Simulation summary

* orthorhombic chromium diantimonide in Pnnm: r2SCAN+rVV10, corrected for spin-orbit coupling formation energy from the elements -0.09 eV/atom
* tetragonal Ce-Co-In compound CeCoIn$_5$ in P4/mmm: r2SCAN0 cell length a 4.726 Å, lattice parameter c 7.487 Å; vs experiment: a = 4.613, c = 7.551 Å (tetragonal)
* orthorhombic barium silver tin sulfide BaAg$_2$SnS$_4$ in I222: r2SCAN meta-GGA formation energy from the elements -0.93 eV/atom
* monoclinic gold trichloride in P2$_1$/c: vdW-DF-cx formation energy from the elements -0.38 eV/atom; vs experiment: formation enthalpy -115 kJ/mol, or -0.298 eV/atom (298 K)